DFT results

Compound; Symmetry; Theory; Result
SrScBS4; P21/m; DFT (r2SCAN); "B–S nearest-neighbor distance 1.92 angstrom; Sc–S nearest-neighbor distance 2.54 angstrom; Sr–S nearest-neighbor distance 2.91 angstrom"
Pt2CuGe4; R-3m; DFT (r2SCAN); "Pt–Ge nearest-neighbor distance 2.50 angstrom; Pt–Cu nearest-neighbor distance 2.54 angstrom; Cu–Ge nearest-neighbor distance 2.63 angstrom"
CoZn; P4/mmm; DFT (r2SCAN); "dNN(Co–Co) 2.51 angstrom; dNN(Zn–Zn) 2.51 angstrom"
Ag2PuF6; Immm; DFT (r2SCAN); "Pu–F nearest-neighbor distance 2.21 angstrom; Ag–F nearest-neighbor distance 2.51 angstrom"
sodalite-type Li4Ga3Si3O12Cl; -; DFT (r2SCAN); "Si–O nearest-neighbor distance 1.63 angstrom; Ga–O nearest-neighbor distance 1.83 angstrom; Li–O nearest-neighbor distance 2.00 angstrom; Li–Cl nearest-neighbor distance 2.52 angstrom"
ZnSnF4; C2/c; DFT (r2SCAN); "Zn–F nearest-neighbor distance 1.99 angstrom; Sn–F nearest-neighbor distance 2.28 angstrom"
La2Zn2I; R-3m; r²SCAN+rVV10; "dNN(Zn–Zn) 2.55 angstrom; La–Zn nearest-neighbor distance 3.11 angstrom; La–I nearest-neighbor distance 3.44 angstrom"
CuInUTe3; Cmcm; r²SCAN+rVV10; "Cu–Te nearest-neighbor distance 2.62 angstrom; U–Te nearest-neighbor distance 3.03 angstrom; In–Te nearest-neighbor distance 3.37 angstrom"
Pt2ZrIn; Pmmn; DFT (r2SCAN); "Pt–In nearest-neighbor distance 2.83 angstrom; Pt–Zr nearest-neighbor distance 2.86 angstrom"
MoSi2-type FeAl2; I4/mmm; DFT (r2SCAN); Fe–Al nearest-neighbor distance 2.49 angstrom
Rb8OBr3Cl3; R-3m; r²SCAN+rVV10; "Rb–O nearest-neighbor distance 2.75 angstrom; Rb–Cl nearest-neighbor distance 3.26 angstrom; Rb–Br nearest-neighbor distance 3.38 angstrom"
LaAu5In; P4/nmm; DFT (r2SCAN); "Au–In nearest-neighbor distance 2.75 angstrom; dNN(Au–Au) 2.81 angstrom; La–Au nearest-neighbor distance 3.13 angstrom"
CaHf15O31; P1; DFT (r2SCAN); "Hf–O nearest-neighbor distance 1.97 angstrom; Ca–O nearest-neighbor distance 2.21 angstrom"
SrZn3Ga; I4mm; DFT (r2SCAN); "Zn–Ga nearest-neighbor distance 2.57 angstrom; Sr–Zn nearest-neighbor distance 3.33 angstrom"
CsNaTiF6; Pbcm; DFT (r2SCAN); "Ti–F nearest-neighbor distance 1.86 angstrom; Na–F nearest-neighbor distance 2.22 angstrom; Cs–F nearest-neighbor distance 3.01 angstrom"
SrPd3Al2; P6/mmm; DFT (r2SCAN); "Pd–Al nearest-neighbor distance 2.56 angstrom; Sr–Al nearest-neighbor distance 3.30 angstrom"
Sr2Pd3Sb2As; Immm; DFT (r2SCAN); "Pd–As nearest-neighbor distance 2.46 angstrom; Pd–Sb nearest-neighbor distance 2.64 angstrom; Sr–Pd nearest-neighbor distance 3.22 angstrom; Sr–As nearest-neighbor distance 3.31 angstrom"
Na3CrN3; Cmc21; DFT (r2SCAN); "Cr–N nearest-neighbor distance 1.68 angstrom; Na–N nearest-neighbor distance 2.38 angstrom"
Ag3PuCl2F6; C2/m; r²SCAN+U; "Pu–F nearest-neighbor distance 2.07 angstrom; Ag–Cl nearest-neighbor distance 2.46 angstrom; Ag–F nearest-neighbor distance 2.51 angstrom"
IrAgB; Fdd2; DFT (r2SCAN); "Ir–B nearest-neighbor distance 2.13 angstrom; Ag–B nearest-neighbor distance 2.40 angstrom"
C20H22CuN4O8; P-1; r²SCAN+rVV10; N–Cu nearest-neighbor distance 1.95 angstrom
BaEuI2F2; P4mm; r²SCAN+rVV10; "Eu–F nearest-neighbor distance 2.55 angstrom; Ba–F nearest-neighbor distance 2.64 angstrom; Eu–I nearest-neighbor distance 3.45 angstrom; Ba–I nearest-neighbor distance 3.49 angstrom"
GdCl4; C2/m; r²SCAN+rVV10; "dNN(Cl–Cl) 2.01 angstrom; Gd–Cl nearest-neighbor distance 2.67 angstrom"
Sr3Au4Al4; I-43m; DFT (r2SCAN); "Au–Al nearest-neighbor distance 2.51 angstrom; Sr–Au nearest-neighbor distance 3.29 angstrom"